Computed values

Task: estimate the r2SCAN meta-GGA result for NbSb3(PO4)6 (R3).
Answer: electric field gradient Vzz at Nb 3.30 ×10²¹ V/m², EFG asymmetry parameter η at the Nb site 0.00, size of the Nb NMR quadrupolar coupling CQ 25.5 MHz and max. NQR freq. (Nb) 4.25 MHz

Task: estimate the r2SCAN + spin-orbit coupling result for CsCaGaS3 (Cmcm).
Answer: energy separation of the spin-split valence bands 0.00 meV, valence-band spin-splitting constant 0.00 eV Å, spin splitting of the conduction band 0.00 meV and conduction-band spin-splitting coefficient α 0.00 eV Å

Task: estimate the r2SCAN meta-GGA result for SrCu(OH)4·H2O (P2/c).
Answer: electron band mass 18.00 m_e

Q: What does r2SCAN meta-GGA give for scandium gold carbide (Sc2AuC) (P63/mmc)?
A: The 3d-projected local density of states at the Fermi level per eV per scandium atom is 0.62, the 5d-projected local density of states at the Fermi level per eV per gold atom is 0.049 and the 2p-projected local density of states at the Fermi level per eV per carbon atom is 0.13.

Task: estimate the r2SCAN meta-GGA result for NiZnGe (F-43m).
Answer: avg. Bader vol. (Ni) 13.3 Å3, avg. Bader vol. (Zn) 12.9 Å3 and avg. Bader vol. (Ge) 17.5 Å3

Q: What does r2SCAN meta-GGA give for NaYbMnS3 (P21/m)?
A: The computed band gap with SOC is 0.00 eV.

Task: estimate the r2SCAN meta-GGA result for intermetallic Ti2Mn3Al (P63/mmc).
Answer: D(EF) 0.78 per eV per atom

Q: What does r2SCAN meta-GGA give for CaLa2Pd (Pnma)?
A: The magnetic moment on the lanthanum atom is 0.06 Bohr magnetons.

Q: What does r2SCAN+rVV10 give for La4SbAs2S (Imma)?
A: The imaginary part of the dielectric constant due to interband transitions at 3 eV is 7.7 and the imaginary part of the dielectric constant due to interband transitions at 5 eV is 7.6.

Q: What does r2SCAN meta-GGA give for Sr3Au3Zn2 (Cmcm)?
A: The imaginary part of the dielectric constant due to interband transitions at 3 eV is 5.8 and the imaginary part of the dielectric constant due to interband transitions at 5 eV is 5.1.

Q: What does r2SCAN+rVV10 give for C13H9IN2O6 (P-1)?
A: The avg. Bader vol. (C) is 9.2 Å3, the avg. Bader vol. (H) is 4.7 Å3, the avg. Bader vol. (O) is 17.0 Å3, the avg. Bader vol. (N) is 9.8 Å3 and the avg. Bader vol. (I) is 41.7 Å3.

Q: What does r2SCAN meta-GGA give for intermetallic Zr4Ni3Ir (Pmm2)?
A: The smallest nickel–nickel separation d_min is 2.62 angstrom, the minimum Zr–Ni interatomic distance is 2.68 angstrom and the minimum Zr–Ir interatomic distance is 2.70 angstrom.